Calculated properties

compound	space group	method	NN Pt–Zn separation [Å]	NN La–Pt separation [Å]
La₃Pt₄Zn₄	Immm	r²SCAN	2.60	3.04